RPBE//rev-vdW-DF2 run on NO adsorbed on Mo(110) precovered with 2.3 acac per nm², 1.75 nm² cell, acac: acetylacetonate (remark: the same calculation in rev-vdW-DF2 missed its lab check on clean surfaces; the layer has a lower arrangement that the search missed) finished: energy of adsorption (negative = exothermic) = -2.57 eV
rev-vdW-DF2 run on adsorbed CH3 on Ir(211) with preadsorbed CO at 9.1 per nm², 1.09 nm² of surface per periodic cell (remark: this method missed its lab check on clean surfaces) finished: energy of adsorption (negative = exothermic) = -1.86 eV, ΔΔE_ads vs. clean surface (positive = weaker binding) = 0.85 eV